Simulation summary

When Fr<sub>2</sub>TeCl<sub>6</sub> (Fm-3m, no. 225) ((110) in-plane biaxial strain of +2.4%) is calculated with CAM-B3LYP, the strong optical absorption onset E<sub>onset</sub> at 10 μm⁻¹ is 6.356 eV, the reflectance (589 nm) is 7.371 %, the refractive index at 589 nm is 1.745, the 589 nm extinction coefficient is 0.000, the refractive index at 193 nm is 2.674 and the 193 nm extinction coefficient is 0.263.
We ran PBEsol on wurtzstannite copper zinc tin sulphide (at a pressure of 12 GPa) and found that its strong optical absorption onset E<sub>onset</sub> at 10 μm⁻¹ is 2.080 eV, its reflectance (589 nm) is 28.92 %, its refractive index at 589 nm is 3.249, its 589 nm extinction coefficient is 0.478, its refractive index at 193 nm is 2.343 and its 193 nm extinction coefficient is 1.966. Experimentally, Cu2ZnSnS4 (I-4) at ambient pressure has a refractive index of 2.694 (at 1549.8 nm, 300 K, spectroscopic ellipsometry).
When Al<sub>2</sub>SeSCl<sub>2</sub> (Pm, no. 6) (-1.2% uniaxial strain parallel to [010]) is calculated with rev-vdW-DF2, the strong optical absorption onset E<sub>onset</sub> at 10 μm⁻¹ is 4.247 eV, the reflectance (589 nm) is 14.53 %, the refractive index at 589 nm is 2.232, the 589 nm extinction coefficient is 0.000, the refractive index at 193 nm is 1.969 and the 193 nm extinction coefficient is 1.516.
We ran GW (G0W0 from r2SCAN) on Cd3S2Se (P63mc) (at 2 GPa) and found that its strong optical absorption onset E<sub>onset</sub> at 10 μm⁻¹ is 3.564 eV, its reflectance (589 nm) is 19.36 %, its refractive index at 589 nm is 2.569, its 589 nm extinction coefficient is 0.076, its refractive index at 193 nm is 2.421 and its 193 nm extinction coefficient is 1.300.
We ran r2SCAN+D4 on bismuth selenide iodide (P2<sub>1</sub>/m, no. 11) and found that its strong optical absorption onset E<sub>onset</sub> at 10 μm⁻¹ is 2.462 eV, its reflectance (589 nm) is 33.66 %, its refractive index at 589 nm is 3.760, its 589 nm extinction coefficient is 0.121, its refractive index at 193 nm is 0.612 and its 193 nm extinction coefficient is 1.379.
When K2NiF4-type dibarium stannate (at a pressure of 3 GPa) is calculated with B3LYP, the strong optical absorption onset E<sub>onset</sub> at 10 μm⁻¹ is 5.697 eV, the reflectance (589 nm) is 10.06 %, the refractive index at 589 nm is 1.929, the 589 nm extinction coefficient is 0.000, the refractive index at 193 nm is 2.401 and the 193 nm extinction coefficient is 0.306.
We ran HSE06 on RhAuO<sub>2</sub> (R-3m, no. 166) ([1-100]–[0001] shear strain: +1.8%) and found that its strong optical absorption onset E<sub>onset</sub> at 10 μm⁻¹ is 2.599 eV, its reflectance (589 nm) is 26.89 %, its refractive index at 589 nm is 3.154, its 589 nm extinction coefficient is 0.000, its refractive index at 193 nm is 1.757 and its 193 nm extinction coefficient is 1.762.
When SiGe (P-4m2, no. 115) (ε<sub>biax</sub> = +1.5% in the (100) plane, all other strains zero) is calculated with PBEsol, the strong optical absorption onset E<sub>onset</sub> at 10 μm⁻¹ is 1.717 eV, the reflectance (589 nm) is 47.84 %, the refractive index at 589 nm is 5.055, the 589 nm extinction coefficient is 1.450, the refractive index at 193 nm is 0.687 and the 193 nm extinction coefficient is 2.505.
We ran r2SCAN on CdCu<sub>2</sub>SiTe<sub>4</sub> (Aem2, no. 39) and found that its strong optical absorption onset E<sub>onset</sub> at 10 μm⁻¹ is 1.452 eV, its reflectance (589 nm) is 30.53 %, its refractive index at 589 nm is 3.292, its 589 nm extinction coefficient is 0.731, its refractive index at 193 nm is 1.704 and its 193 nm extinction coefficient is 2.125.
We ran SCAN on orthorhombic-II hafnium(IV) oxide (+2% uniaxial strain parallel to [010]) and found that its strong optical absorption onset E<sub>onset</sub> at 10 μm⁻¹ is 5.575 eV, its reflectance (589 nm) is 16.16 %, its refractive index at 589 nm is 2.344, its 589 nm extinction coefficient is 0.000, its refractive index at 193 nm is 3.317 and its 193 nm extinction coefficient is 0.703. When unstrained HfO2 (phase not stated) is measured, the refractive index is 1.95 (infrared).
When Al<sub>2</sub>Ga<sub>2</sub>NAs<sub>3</sub> (P-4m2, no. 115) (ε<sub>biax</sub> = +2.25% in the (001) plane, all other strains zero) is calculated with N12-SX, the strong optical absorption onset E<sub>onset</sub> at 10 μm⁻¹ is 2.151 eV, the reflectance (589 nm) is 31.67 %, the refractive index at 589 nm is 3.528, the 589 nm extinction coefficient is 0.385, the refractive index at 193 nm is 1.914 and the 193 nm extinction coefficient is 2.916.
When orthorhombic magnesium silicon nitride (at a pressure of 6 GPa) is calculated with MN15, the strong optical absorption onset E<sub>onset</sub> at 10 μm⁻¹ is 8.556 eV, the reflectance (589 nm) is 9.025 %, the refractive index at 589 nm is 1.859, the 589 nm extinction coefficient is 0.000, the refractive index at 193 nm is 2.083 and the 193 nm extinction coefficient is 0.000.
When CrNa<sub>3</sub>H<sub>6</sub> (C2/m, no. 12) (ε<sub>biax</sub> = -1.5% in the (001) plane, all other strains zero) is calculated with PBEsol, the strong optical absorption onset E<sub>onset</sub> at 10 μm⁻¹ is 3.290 eV, the reflectance (589 nm) is 12.62 %, the refractive index at 589 nm is 2.102, the 589 nm extinction coefficient is 0.000, the refractive index at 193 nm is 1.811 and the 193 nm extinction coefficient is 1.358.
When GeGaF<sub>5</sub> (C2/c, no. 15) (using the SnGaF<sub>5</sub> cell parameters) is calculated with HSE06, the strong optical absorption onset E<sub>onset</sub> at 10 μm⁻¹ is 5.829 eV, the reflectance (589 nm) is 5.452 %, the refractive index at 589 nm is 1.609, the 589 nm extinction coefficient is 0.000, the refractive index at 193 nm is 2.174 and the 193 nm extinction coefficient is 0.783.
We ran HSE06 on O3-ScNaO<sub>2</sub> ([0001]–[1-100] shear strain: +2.25%) and found that its strong optical absorption onset E<sub>onset</sub> at 10 μm⁻¹ is 6.578 eV, its reflectance (589 nm) is 8.353 %, its refractive index at 589 nm is 1.813, its 589 nm extinction coefficient is 0.000, its refractive index at 193 nm is 2.493 and its 193 nm extinction coefficient is 0.016.
We ran r2SCAN on PtRaCl<sub>6</sub> (R-3m, no. 166) (ε<sub>biax</sub> = +1.5% in the (0001) plane, all other strains zero) and found that its strong optical absorption onset E<sub>onset</sub> at 10 μm⁻¹ is 2.643 eV, its reflectance (589 nm) is 17.69 %, its refractive index at 589 nm is 2.451, its 589 nm extinction coefficient is 0.042, its refractive index at 193 nm is 1.430 and its 193 nm extinction coefficient is 0.110.
We ran DD-RSH-CAM on BaAs2Nb2O9 (I4/mmm) and found that its strong optical absorption onset E<sub>onset</sub> at 10 μm⁻¹ is 4.453 eV, its reflectance (589 nm) is 17.12 %, its refractive index at 589 nm is 2.411, its 589 nm extinction coefficient is 0.000, its refractive index at 193 nm is 2.601 and its 193 nm extinction coefficient is 1.542.
We ran PBEsol on Li<sub>2</sub>SiSe<sub>3</sub> (Cmc2<sub>1</sub>, no. 36) and found that its strong optical absorption onset E<sub>onset</sub> at 10 μm⁻¹ is 2.903 eV, its reflectance (589 nm) is 21.40 %, its refractive index at 589 nm is 2.721, its 589 nm extinction coefficient is 0.000, its refractive index at 193 nm is 2.189 and its 193 nm extinction coefficient is 1.849.
We ran r2SCAN on Ag<sub>2</sub>CdMgCs<sub>2</sub>S<sub>4</sub> (C222, no. 21) and found that its strong optical absorption onset E<sub>onset</sub> at 10 μm⁻¹ is 3.580 eV, its reflectance (589 nm) is 15.58 %, its refractive index at 589 nm is 2.304, its 589 nm extinction coefficient is 0.000, its refractive index at 193 nm is 1.829 and its 193 nm extinction coefficient is 1.487.
When SnHf<sub>3</sub>Cd<sub>4</sub>O<sub>12</sub> (P-1, no. 2) (+1.5% uniaxial strain parallel to [001]) is calculated with HSE06, the strong optical absorption onset E<sub>onset</sub> at 10 μm⁻¹ is 4.927 eV, the reflectance (589 nm) is 11.96 %, the refractive index at 589 nm is 2.057, the 589 nm extinction coefficient is 0.000, the refractive index at 193 nm is 2.546 and the 193 nm extinction coefficient is 0.454.
When PbCaK<sub>2</sub>I<sub>6</sub> (Fm-3m, no. 225) (using the K<sub>2</sub>CaPbBr<sub>6</sub> cell parameters) is calculated with PBEsol, the strong optical absorption onset E<sub>onset</sub> at 10 μm⁻¹ is 3.384 eV, the reflectance (589 nm) is 17.94 %, the refractive index at 589 nm is 2.469, the 589 nm extinction coefficient is 0.000, the refractive index at 193 nm is 2.096 and the 193 nm extinction coefficient is 2.018.
We ran r2SCAN on Y5AgSe8 (I-4) (+3.38% shear strain between [001] and [100]) and found that its strong optical absorption onset E<sub>onset</sub> at 10 μm⁻¹ is 2.563 eV, its reflectance (589 nm) is 31.27 %, its refractive index at 589 nm is 3.536, its 589 nm extinction coefficient is 0.061, its refractive index at 193 nm is 1.869 and its 193 nm extinction coefficient is 1.931.
When carborundum (P3m1, no. 156) (+2% uniaxial deformation along [1-100], cell otherwise fixed) is calculated with HSE06, the strong optical absorption onset E<sub>onset</sub> at 10 μm⁻¹ is 5.692 eV, the reflectance (589 nm) is 18.55 %, the refractive index at 589 nm is 2.513, the 589 nm extinction coefficient is 0.000, the refractive index at 193 nm is 3.671 and the 193 nm extinction coefficient is 0.554. Measurements on unstrained SiC (α, P63mc) find a refractive index of 2.68.
We ran HSE06 on Sn3Cl2Br4 (P-3m1) and found that its strong optical absorption onset E<sub>onset</sub> at 10 μm⁻¹ is 3.827 eV, its reflectance (589 nm) is 16.45 %, its refractive index at 589 nm is 2.365, its 589 nm extinction coefficient is 0.000, its refractive index at 193 nm is 1.878 and its 193 nm extinction coefficient is 1.881.
When InCs<sub>3</sub>F<sub>6</sub> (I4/mmm, no. 139) is calculated with r2SCAN, the strong optical absorption onset E<sub>onset</sub> at 10 μm⁻¹ is 7.074 eV, the reflectance (589 nm) is 4.055 %, the refractive index at 589 nm is 1.504, the 589 nm extinction coefficient is 0.000 and the 193 nm extinction coefficient is 0.057.
When H<sub>4</sub>GeNCl<sub>3</sub> (R3, no. 146) is calculated with HSE06+D3, the strong optical absorption onset E<sub>onset</sub> at 10 μm⁻¹ is 4.059 eV, the reflectance (589 nm) is 8.127 %, the refractive index at 589 nm is 1.798, the 589 nm extinction coefficient is 0.000, the refractive index at 193 nm is 1.758 and the 193 nm extinction coefficient is 0.327.
When Be6CdHgSe8 (F-43m) (on the lattice of Be6CdHgS8) is calculated with TPSSh, the strong optical absorption onset E<sub>onset</sub> at 10 μm⁻¹ is 3.823 eV, the reflectance (589 nm) is 20.40 %, the refractive index at 589 nm is 2.647, the 589 nm extinction coefficient is 0.000, the refractive index at 193 nm is 3.671 and the 193 nm extinction coefficient is 1.484.
We ran PBEsol on Al<sub>3</sub>ScN<sub>4</sub> (P-43m, no. 215) and found that its strong optical absorption onset E<sub>onset</sub> at 10 μm⁻¹ is 4.037 eV, its reflectance (589 nm) is 18.30 %, its refractive index at 589 nm is 2.495, its 589 nm extinction coefficient is 0.000, its refractive index at 193 nm is 2.010 and its 193 nm extinction coefficient is 1.695.
When α-PbO2-type SnO2 (Pbcn) (-4.5% biaxial strain in the (100) plane) is calculated with DSH, the strong optical absorption onset E<sub>onset</sub> at 10 μm⁻¹ is 5.905 eV, the reflectance (589 nm) is 9.037 %, the refractive index at 589 nm is 1.860, the 589 nm extinction coefficient is 0.000, the refractive index at 193 nm is 2.123 and the 193 nm extinction coefficient is 0.229. When unstrained SnO2 (tetragonal, P42/mnm) is measured, the refractive index is 1.997 (293 K).
We ran rVV10 on C<sub>5</sub>H<sub>3</sub>IN<sub>2</sub>O<sub>2</sub> (P1, no. 1) (at a pressure of 4 GPa) and found that its strong optical absorption onset E<sub>onset</sub> at 10 μm⁻¹ is 1.277 eV, its reflectance (589 nm) is 21.85 %, its refractive index at 589 nm is 2.207, its 589 nm extinction coefficient is 1.006, its refractive index at 193 nm is 1.789 and its 193 nm extinction coefficient is 0.918.
We ran HSE06 on Hg<sub>2</sub>MgS<sub>3</sub> (Cm, no. 8) (Cm ordering) and found that its strong optical absorption onset E<sub>onset</sub> at 10 μm⁻¹ is 2.922 eV, its reflectance (589 nm) is 18.42 %, its refractive index at 589 nm is 2.479, its 589 nm extinction coefficient is 0.228, its refractive index at 193 nm is 2.149 and its 193 nm extinction coefficient is 0.878.
When Sn<sub>5</sub>Ge<sub>3</sub>O<sub>8</sub> (I4mm, no. 107) is calculated with mBJ, the strong optical absorption onset E<sub>onset</sub> at 10 μm⁻¹ is 2.809 eV, the reflectance (589 nm) is 22.98 %, the refractive index at 589 nm is 2.842, the 589 nm extinction coefficient is 0.014, the refractive index at 193 nm is 1.368 and the 193 nm extinction coefficient is 1.486.